First-principles data

[HSE06-D3(BJ)//r²SCAN+rVV10] NH2-terminated α-cristobalite SiO2(101) at 4.9 NH2 nm⁻², etch step (*O)3Si(NH2) + HCl(g) → (*O)2SiCl(NH2) + *OH (HCl breaking the Si-O back bond), 1.63 nm² slab model (remark: not checked against measurements; the surface is metastable, as it has a lower form): reaction energy (from the separated reactants to the product) = 0.77 eV, reaction energy (from the separated reactants to the product, at the best site found) = 0.13 eV
[r²SCAN+rVV10//rev-vdW-DF2] the reaction AlH(CH3)2* → AlH(CH3)* + CH3* on Al/Sc-terminated Al3Sc(111) precovered with 8.6 Br per nm², 1.16 nm² cell (remark: this method puts whole depositions too far uphill; an adsorbed state may be short-lived): reaction energy (each species adsorbed separately) = 0.54 eV
[r²SCAN+rVV10//rev-vdW-DF2] splitting of surface-bound HCHO into surface-bound CH2 and O on the iridium (111) surface already carrying 1.9 cyclopentadienyl ligands per square nanometer, lateral cell area: 1.61 nm² (remark: not checked against measurements; an adsorbed state may be short-lived; the layer has a lower arrangement that the search missed): reaction energy (each species adsorbed separately) = -0.19 eV
[RPBE//rev-vdW-DF2] Al(CH3)2(ads) → Al(CH3)(ads) + CH3(ads) on Ni2Al3(10-11) with Al termination (remark: this method puts whole depositions too far uphill): reaction energy (each species adsorbed separately) = -0.75 eV
[optB88-vdW//rev-vdW-DF2] the reaction Ru(C6H6)(chd)* + O* → Ru(C6H6)* + cyclo[CH(O)CH2CH2CHCHCH]* on Ru(10-11), chd: 1,3-cyclohexadiene (remark: this method puts whole depositions too far uphill; an adsorbate's ring lies on the surface, and has nearly left its metal): reaction energy (each species adsorbed separately) = -1.95 eV
[r²SCAN+rVV10//rev-vdW-DF2] dissociation of adsorbed CO2 into CO* and O* on the Ni/Si-terminated (111) surface of NiSi at a CO precoverage of 8.6 nm⁻², lateral cell area: 1.16 nm² (remark: not checked against measurements; the layer rearranges into a higher form than its reference, and a lower one may exist; the surface itself rearranges): reaction energy (each species adsorbed separately) = -0.41 eV
[r²SCAN+rVV10] ZnSnO3 in the amorphous state, reaction Zn-O + H2 → Zn-H + H-O of one molecule with one Zn-O bond, one scissile bond (2 Å, chosen for a low TS), attacked Zn center bound to 4 O, leaving-group O to 1 Zn and 2 Sn at 102° and 117° to the scissile bond (remark: this method missed its lab check on reaction energies; a learned potential made the glass; other bonds change too; the search is unsure in glasses with a metal; reducing the cations instead may be far more favourable): reaction energy (from the free gas and the empty glass, negative if favourable) = 0.55 eV
[RPBE//rev-vdW-DF2] *N2H4 → *NH2NH + *H on NH*-precovered Mo(321), 12.6 NH* nm⁻², 1.11 nm² cell (remark: not checked against measurements): reaction energy (each species adsorbed separately) = -1.15 eV
[r²SCAN+rVV10] WO3 in the amorphous state, reaction W-O + HCl → W-Cl + H-O of one molecule with one W-O bond, minimum over the sampled bonds of this type (remark: this method missed its lab check on reaction energies; a learned potential made the glass; its cells are open ones, with large voids; the search is unsure in glasses with a metal): reaction energy (from the free gas and the empty glass, negative if favourable) = -1.27 eV
[optB88-vdW//rev-vdW-DF2] the reaction SiH4* → SiH3* + H* on Si/Ti-terminated C54-TiSi2(131) (axes a < b < c) (remark: not checked against measurements): reaction energy (each species adsorbed separately) = -0.52 eV
[optB88-vdW//rev-vdW-DF2] the reaction SiH3OCH3* → CH3O* + SiH3* on Si-terminated HfSi(210) (axes b < c < a) (remark: not checked against measurements): reaction energy (each species adsorbed separately) = -0.16 eV
[rev-vdW-DF2] reaction Al(dmap)(CH3)2* → Al(CH3)2* + dmap* on Cu(111), dmap: 1-dimethylamino-2-propoxide (remark: this method puts whole depositions too far uphill): reaction energy (each species adsorbed separately) = 0.83 eV